Compound	Space group	System	Theory	Electron effective mass [m₀]
FeGa<sub>3</sub> (iron trigallide)	P4<sub>2</sub>/mnm	+1.5% [100] uniaxial strain, lateral dimensions fixed	DFT-r2SCAN	1.00